DFT results

1. TiC (Fm-3m), Au on C's site: PBEsol on r2SCAN geometries (remark: not checked against measurements) dissolution energy of Au with bulk Au and diamond as reference states 4.86 eV
2. TiSi2 (titanium disilicide) (Fddd), Co substitutional on Si, rich limits set by the pure elements or spontaneous vacancies, ignoring other compounds: PBEsol on r2SCAN geometries (remark: not checked against measurements) Co impurity formation energy in the Ti-rich limit, referenced to bulk Co 0.63 eV, Co impurity formation energy in the Si-rich limit, referenced to bulk Co 1.63 eV
3. a-Ga2O3, one H2 molecule, at one cell's lowest site, centred 2.41 Å from the nearest atom of the undisturbed glass, closest contact H to O 2.16 Å: PBE0-D3(BJ) on r2SCAN+rVV10 geometries (remark: not checked against measurements; a learned potential made the glass; for the intact gas, which may also react with the glass) ΔE_sol (free gas → dissolved state, negative if exothermic) 0.04 eV
4. PtAl2 (platinum dialuminide) (Fm-3m), N interstitial defect, most stable site, N next to 4 Al and 1 Pt, N taken from N2 gas: PBEsol on rescaled r2SCAN geometries (remark: not checked against measurements; a lower, broken-up form of the interstitial isn't counted) solution energy E_sol excluding zero-point energy 1.12 eV, solution energy with zero-point vibrational energy (ZPVE) evaluated at the r2SCAN level 1.13 eV
5. Mo2N (dimolybdenum nitride) (I41/amd), Ag substitutional on N: RPBE on r2SCAN geometries (remark: not checked against measurements; the host's order may not be its lowest; the perfect host can distort, which makes this less sure; the ideal crystal is unstable in this method) E_sol(Ag) vs. bulk Ag and N2 6.80 eV
6. interstitial K in amorphous SrTiO3, charge +1, Fermi level at mid-gap, mean over cells' lowest sites: HSE06 on r2SCAN geometries (remark: not checked against measurements; a learned potential made the glass) formation energy with μ_K set to the energy of an isolated K atom -2.40 eV
7. interstitial In in low-density vitreous SiO2, charge +2, Fermi level at mid-gap, mean over cells' lowest sites: DD-PBE0 on r2SCAN geometries (remark: not checked against measurements; the glass is a bond-switching model) formation energy with μ_In set to the energy of an isolated In atom 0.56 eV
8. an extra Ge atom in amorphous Si3N4, charge +4, Fermi level at mid-gap, mean over cells' lowest sites: PBEsol on r2SCAN geometries (remark: not checked against measurements; a learned potential made the glass; the guest binds to a flaw of the glass in some cells) solution energy relative to bulk Ge 6.08 eV, formation energy with μ_Ge set to the energy of an isolated Ge atom 1.93 eV
9. CuAl2 (copper dialuminide) (I4/mcm), I interstitial defect, most stable site, I next to 8 Al and 4 Cu, host Al displaced off the lattice sites, I taken from I2 gas: DFT-r2SCAN (remark: not checked against measurements; the small cell strains the interstitial, raising its energy) solution energy E_sol excluding zero-point energy 4.58 eV, E_sol (with ZPE) 4.60 eV
10. MoSi2 (molybdenum disilicide) (I4/mmm), Zn substitutional on Mo: PBEsol on r2SCAN geometries (remark: not checked against measurements; may not be converged with the cell's size) solution energy of Zn relative to bulk Zn and bulk Mo 3.85 eV
11. HfC (hafnium carbide) (Fm-3m), H interstitial defect, most stable site, H next to 1 C, H taken from H2 gas: RPBE on rescaled r2SCAN geometries (remark: not checked against measurements) solution energy E_sol excluding zero-point energy 0.96 eV, solution energy with zero-point vibrational energy (ZPVE) evaluated at the r2SCAN level 1.14 eV
12. an extra Na atom in amorphous Ta2O5, charge +1, Fermi level at mid-gap, mean over cells' lowest sites: HSE06 on r2SCAN geometries (remark: not checked against measurements; a learned potential made the glass) formation energy with μ_Na set to the energy of an isolated Na atom -4.15 eV
13. Ru2Al3 (I4/mmm), Cl at a vacancy trap on the Ru sublattice, Cl next to 4 Ru and 5 Al, one Al atom moved from its own site to a site of Ru, including the vacancy's formation, Cl taken from HCl with release of H2, removed Ru referred to the pure element: DFT-r2SCAN (remark: not checked against measurements) solution energy E_sol excluding zero-point energy 4.84 eV, E_sol (with ZPE) 4.85 eV
14. a-Si4O5N2, one Cl2 molecule, at one cell's lowest site, centred 2.72 Å from the nearest atom of the undisturbed glass, closest contact Cl to O 2.82 Å: PBE0-D3(BJ) on r2SCAN+rVV10 geometries (remark: not checked against measurements; a learned potential made the glass; for the intact gas, which may also react with the glass) ΔE_sol (free gas → dissolved state, negative if exothermic) 0.06 eV
15. densified amorphous SiO2, one H2O molecule, at one cell's lowest site, centred 2.74 Å from the nearest atom of the undisturbed glass, closest contact H to O 2.10 Å: PBE0-D3(BJ) on r2SCAN+rVV10 geometries (remark: not checked against measurements; the glass is a bond-switching model) ΔE_sol (free gas → dissolved state, negative if exothermic) -0.50 eV
16. NiSi (nickel monosilicide) (Pnma), Mg substitutional on Ni, rich limits set by the pure elements or spontaneous vacancies, ignoring other compounds: optB86b-vdW on r2SCAN geometries (remark: not checked against measurements) Mg impurity formation energy in the Ni-rich limit, referenced to bulk Mg 2.64 eV, Mg impurity formation energy in the Si-rich limit, referenced to bulk Mg 1.66 eV